First-principles data

GGA-PBE predicts that the (11-20) facet of ordered In0.5Al0.5N in P3m1 (t_film = 5.0 Å) (remark: doubtful: it includes the strain energy of another functional's geometry) has a γ_surf of 1.47 J/m^2.
GGA-PBEsol gives the (11-20) facet of NiAs-type CrSb (t_film = 7.9 Å) a γ_surf of 1.28 J/m^2.
revPBE predicts that the (11-20) facet of NiTeSe in P3m1 (t_film = 5.6 Å) has a γ_surf of 0.55 J/m^2.
DFT-LDA gives the (001) surface of Li in Fm-3m (4.3 Å film) a γ_surf of 0.64 J/m^2.
r²SCAN predicts that the (010) facet of ordered Hf0.5Ti0.5N in C2/m (t_film = 9.3 Å) (remark: doubtful: it includes the strain energy of another functional's geometry) has a γ_surf of 2.89 J/m^2.
GGA-PBE gives the (11-20) facet of ordered CrAs0.5Sb0.5 in P-6m2 (t_film = 3.8 Å) a γ_surf of 0.65 J/m^2.
GGA-PBE gives the (11-20) facet of WC-type MoP (t_film = 6.4 Å) (remark: doubtful: it includes the strain energy of another functional's geometry) a γ_surf of 2.34 J/m^2.
GGA-PBEsol gives the (10-10) facet of CdPbTe2 in R-3m (t_film = 6.5 Å) (remark: doubtful: it includes the strain energy of another functional's geometry) a γ_surf of 0.32 J/m^2.
BLYP predicts that the (110) facet of half-Heusler FeTiSb (t_film = 8.3 Å) (remark: doubtful: it includes the strain energy of another functional's geometry) has a γ_surf of 1.14 J/m^2.
WC predicts that the (101) facet of TiBrCl in P4/nmm (t_film = 10.8 Å) (remark: doubtful: it includes the strain energy of another functional's geometry) has a γ_surf of 0.05 J/m^2.
PET-OMat-S (machine-learned potential) gives the (010) facet of Ni2CoTiSi2 in Pmc21 (t_film = 6.8 Å) a γ_surf of 2.09 J/m^2.
MACE-MPA-0 (machine-learned potential) predicts that the (11-20) surface of InGaPSb in R3m (4.3 Å film) has a γ_surf of 0.27 J/m^2.